Computed values

When MnSc24Se24S23 in P1 is calculated with HSE, the calculated band-gap energy is 1.04 eV.
We ran r²SCAN on CaBN in Cmcm and found that its ρ is 2.86 g/cm^3, its energy above the lowest-energy combination of other phases is 84 meV atom⁻¹, its energy of cohesion is 5.39 eV atom⁻¹ and its DOS at the Fermi level is 0.19 per eV per atom.